Calculated properties

FrNaH2 (francium sodium hydride) (space group P4/nmm, no. 129), (100)-oriented surface, 18.0 Å thick layer by r2SCAN+SOC → ionization potential 3.80 eV
Mn3Cu3Se8 (space group R-3m) by DFT (r2SCAN) → a-axis length 7.334 Å, lattice parameter c 18.03 Å
Ba5Sr2Ca5 intermetallic (space group C2/m, no. 12), La incorporated on the Sr sublattice (La_Sr), 1-in-6 replacement by DFT (r2SCAN) → DOS near E_F (about ±0.4 eV) 1.408 states/eV per atom
K2CaSn2S4 (potassium calcium tin sulfide) (space group C2/m, no. 12), (100)-oriented surface, 19.5 Å thick layer by hybrid DFT (HSE06) → mean NN distance 2.703 Å, separation of the film's two opposite outermost atomic planes 18.76 Å, minimum interatomic distance 2.473 Å
Ca2Ni2OF11 (space group P1, no. 1), distant dopant pair by DFT (r2SCAN) → a-axis length 7.378 Å, b 7.501 Å, lattice parameter c 7.479 Å, shortest O–O distance 3.279 Å
Hf5Ti2C3N4 (space group R3m, no. 160), Ge incorporated on the C sublattice (Ge_C) (next to 3 Hf and 3 Ti), Ge doping level: 16.7% by DFT-PBEsol (remark: doubtful: the average over energy may be far from the value at the Fermi level itself, and can even change the other way) → DOS near E_F (about ±0.4 eV) 0.309 states/eV per atom
Mg3ZnO4 (space group C2/m), neutral Zn-on-Mg antisite (site 2 of 3), 32-atom cell, from the pure elements by DFT (LDA) (remark: doubtful: it includes the strain energy of another functional's geometry) → E_f 2.75 eV
TiAg2Al intermetallic (space group P4/mmm, no. 123) by DFT-PBEsol → atomic volume 16.2 Å3/atom
CaScZn4 (space group F-43m), Al substituting for Zn, 1 in 16 by DFT-PBEsol → substitutional energy -0.20 eV
TaNb2Mo5 intermetallic (space group I4/mmm, no. 139), (100)-oriented surface, 4.5 Å thick layer by HSE12s → work function 4.46 eV
Cd3SnSe4 (space group P4/mmm) by DFT (LDA) → DOS near E_F (about ±0.4 eV) 0.168 states/eV per atom
Ag6ZnGa5 intermetallic (space group C2/m, no. 12), neutral Ag antisite on the Ga site (Ag_Ga) (next to 6 Ag and 6 Ga), 36-atom simulation cell by hybrid DFT (HSE06) → DOS near E_F (about ±0.4 eV) 0.270 states/eV per atom
Ag3Hg2In3Te8 (silver mercury indium telluride) (space group P-4, no. 81) by r2SCAN+D4 → E_f -0.31 eV atom⁻¹
La2Zr2O5Te2 (space group I4/mmm, no. 139) by DFT-PBEsol → hole effective mass (harmonic mean over directions) 0.429 m₀, Hill-averaged shear modulus G_H 43.68 GPa, Hill Young's modulus E_H 110.6 GPa, elastic stiffness c11 189.7 GPa, elastic stiffness c12 59.68 GPa
Lu2CCl2 (space group R-3m), sheet, 2 layers by DFT (r2SCAN) → m_e* 0.34 m₀
Fe5Ge (iron germanide) (space group P-3m1, no. 164), (11-20)-oriented surface, 6.0 Å thick layer by DFT (r2SCAN) → E_surf 2.06 J/m^2
Rb2AgAuH6 (space group I4/mmm), (100) surface, 5.8 Å film by DFT (r2SCAN) → E_vac − E_CBM 1.63 eV
ScSnO2 (scandium tin oxide) (space group R-3m, no. 166) by MACE-MPA-0 (machine-learned potential) → atomic volume 15.1 Å3/atom
CoCu5Sn6 intermetallic (space group R-3, no. 148), (11-20)-oriented surface, 3.5 Å thick layer by DFT-PBEsol → E_surf 0.92 J/m^2
Mg2Zn8Se8TeS (space group C2, no. 5) by hybrid DFT (HSE06) → mass per unit volume 4.732 g cm⁻³, mean NN distance 2.464 Å, a-axis length 5.753 Å, b 28.91 Å, lattice parameter c 5.752 Å, interaxial angle β in the conventional cell 90.00 degrees
NbSn2S6, sheet by WC → DOS near E_F (about ±0.4 eV) 0.241 states/eV per atom
YTi2Rh2 (space group I4/mmm), (100) surface, 6.3 Å film by DFT (r2SCAN) → mean NN distance 2.540 Å, separation of the film's two opposite outermost atomic planes 4.160 Å, minimum interatomic distance 2.350 Å
ordered YSn1.5Si0.5 (space group C222_1, no. 20) by hybrid DFT (HSE06) (remark: doubtful: the cell and its end members may not have kept one structure) → energy relative to the composition-weighted average of YSi2 and YSn2 in their I41/amd forms 60.62 meV atom⁻¹
Ir2CuO6 (iridium copper oxide) (space group P4_2/mnm, no. 136) by DFT (r2SCAN) → DOS near E_F (about ±0.4 eV) 0.662 states/eV per atom